Calculated properties

| Compound | Symmetry | Functional | Result |
|---|---|---|---|
| ordered BeTe$_{0.5}$Se$_{0.5}$ | I$\bar{4}$2d | r2SCAN with spin-orbit coupling | r²SCAN valence-band split-off gap Δ$_{so}$ 0.698 eV; r²SCAN spin-splitting energy ΔE at the VBM 0.000 meV; linear-in-k spin-splitting parameter of the valence band edge from r²SCAN 0.06 eV Å; r2SCAN Rashba fraction of the VBM spin texture 0.00 %; proportion of spin along one axis at the top of the valence band (r2SCAN meta-GGA) 50 % |
| Cd$_2$Ge$_2$AsP$_3$ | C2 | r2SCAN with spin-orbit coupling | r²SCAN valence-band split-off gap Δ$_{so}$ 0.144 eV; r²SCAN spin-splitting energy ΔE at the VBM 0.000 meV; linear-in-k spin-splitting parameter of the valence band edge from r²SCAN 0.26 eV Å; r2SCAN Rashba fraction of the VBM spin texture 27 %; proportion of spin along one axis at the top of the valence band (r2SCAN meta-GGA) 82 % |
| CdInSbTe | R3m | r2SCAN with spin-orbit coupling | r²SCAN valence-band split-off gap Δ$_{so}$ 0.690 eV; r²SCAN spin-splitting energy ΔE at the VBM 0.000 meV; linear-in-k spin-splitting parameter of the valence band edge from r²SCAN 0.03 eV Å; r2SCAN Rashba fraction of the VBM spin texture 0.00 %; CBM spin splitting (r2SCAN) 11 meV |